Calculations on triclinic PdPt4Sb (P-1) with r2SCAN yield an EFG tensor eigenvalue V_zz for Pd of 4.43 ×10²¹ V/m², an electric field gradient asymmetry η at the palladium nucleus of 0.66, a modulus of the palladium nuclear quadrupole coupling e²Qq/h of 70.6 MHz, a highest Pd NQR frequency of 19.8 MHz, an EFG tensor eigenvalue V_zz for Sb of -10.8 ×10²¹ V/m² and an electric field gradient asymmetry η at the antimony nucleus of 0.48. With r2SCAN, we obtain for Zr5Ru (P4/mmm) an average QTAIM atomic volume of Zr of 20.8 Å³ and an average QTAIM atomic volume of Ru of 23.3 Å³. Calculations on orthorhombic La3PuO7 (Cmcm) with r2SCAN+U yield a cell volume per atom of 16 A^3/atom. Calculations on monoclinic Na2Cu(CO3)(SO4) (P21/m) with r2SCAN yield a magnetic moment per atom of 0.1 μB per atom. With r2SCAN, we obtain for rhombohedral Sr2Cu15Zn2 (R-3m) a calculated energy band gap of 0.0 eV. Calculations on Fr3BiO4 (P-1) with r2SCAN+rVV10 yield an EFG tensor eigenvalue V_zz for Bi of -14.2 ×10²¹ V/m², an electric field gradient asymmetry η at the bismuth nucleus of 0.85, a modulus of the bismuth nuclear quadrupole coupling e²Qq/h of 145 MHz and a highest Bi NQR frequency of 22.6 MHz. Calculations on ZrAs2O7 (P21/c) with HSE06 yield a calculated minimum vertical gap between the valence and conduction bands of 6.15 eV and a calculated band gap including spin-orbit coupling of 6.12 eV. With r2SCAN, we obtain for tetragonal BaNd2Sc2O7 (P42/mnm) a minimum Sc–O interatomic distance of 2.07 Å, a minimum Nd–O interatomic distance of 2.29 Å and a minimum Ba–O interatomic distance of 2.75 Å. Calculations on hexagonal Na3Sr3Bi2P (P-62m) with r2SCAN+rVV10 yield a Bi 6s PDOS per atom integrated over occupied states of 1.8, a normalized first moment of the occupied Bi 6s projected density of states about the VBM of -9.74 eV, a Bi 6p PDOS per atom integrated over occupied states of 4.9, a normalized first moment of the occupied Bi 6p projected density of states about the VBM of -1.15 eV, a P 3p PDOS per atom integrated over occupied states of 4.8 and a normalized first moment of the occupied P 3p projected density of states about the VBM of -1.32 eV. Calculations on GeTeSe (P21/m) with r2SCAN+rVV10 yield an absorptive part of the interband relative permittivity at 3 eV of 15 and an absorptive part of the interband relative permittivity at 5 eV of 9.0. Calculations on tetragonal Mg2CdZn2Te5 (I-4m2) with HSE06 yield a calculated minimum vertical gap between the valence and conduction bands of 2.32 eV, a calculated band gap including spin-orbit coupling of 2.03 eV and a calculated direct band gap with SOC of 2.03 eV. With r2SCAN+U, we obtain for trigonal K3V2MoO8 (P-3m1) a ΔE_f of -2.4 eV atom⁻¹. Calculations on orthorhombic Ra3PbSe4 (Cmmm) with r2SCAN+rVV10 yield a cell volume per atom of 37 A^3/atom. Calculations on hexagonal HfRh3Ge2 (P63/mmc) with r2SCAN yield a ρ × λ (worst axis) of 51.8 ×10⁻¹⁶ Ω m². With r2SCAN+rVV10, we obtain for monoclinic Cs5H3Br2 (C2/m) an EFG tensor eigenvalue V_zz for Br of -0.32 ×10²¹ V/m², an electric field gradient asymmetry η at the bromine nucleus of 0.98, a modulus of the bromine nuclear quadrupole coupling e²Qq/h of 2.41 MHz and a highest Br NQR frequency of 1.39 MHz. Calculations on hexagonal Ba3OsN3 (P63/m) with r2SCAN yield a magnitude of the Os spin magnetic moment with spin-orbit coupling of 0.49 μ_B and a magnitude of the N spin magnetic moment with spin-orbit coupling of 0.16 μ_B. Calculations on triclinic Sr16Co2Fe6Mo8O45 (P1) with r2SCAN+U yield a cell volume per atom of 13 A^3/atom. Calculations on cubic Li6HO(PO4) (F-43m) with r2SCAN yield a minimum P–O interatomic distance of 1.54 Å, a minimum Li–O interatomic distance of 1.91 Å and a minimum Li–H interatomic distance of 2.89 Å. With r2SCAN+U, we obtain for SrMn6O11 (Cmc21) an average QTAIM atomic volume of Sr of 16.3 Å³, an average QTAIM atomic volume of Mn of 7.7 Å³ and an average QTAIM atomic volume of O of 11.7 Å³. With r2SCAN+rVV10, we obtain for monoclinic SnH3F9 (Cc) a ⟨q_Bader⟩(Sn) of 2.85 e, a ⟨q_Bader⟩(H) of 0.76 e and a ⟨q_Bader⟩(F) of -0.57 e. Calculations on trigonal CsRu(PO4)2 (P-3) with HSE06 yield a calculated minimum vertical gap between the valence and conduction bands of 2.16 eV. Calculations on Fr2NaAl3F12 (R-3m) with r2SCAN yield an EFG tensor eigenvalue V_zz for Al of -2.81 ×10²¹ V/m², an electric field gradient asymmetry η at the aluminum nucleus of 0.07, a modulus of the aluminum nuclear quadrupole coupling e²Qq/h of 9.97 MHz and a highest Al NQR frequency of 2.99 MHz. Calculations on hexagonal ScAuGa (P-6m2) with r2SCAN yield an absorptive part of the interband relative permittivity at 0.5 eV of 33, an absorptive part of the interband relative permittivity at 0.75 eV of 28, an absorptive part of the interband relative permittivity at 1 eV of 29, an absorptive part of the interband relative permittivity at 1.25 eV of 23, an absorptive part of the interband relative permittivity at 1.5 eV of 22 and an absorptive part of the interband relative permittivity at 2 eV of 20. Calculations on orthorhombic Mg8IrZn2 (Imm2) with r2SCAN yield a minimum Mg–Ir interatomic distance of 2.67 Å and a minimum Mg–Zn interatomic distance of 2.73 Å.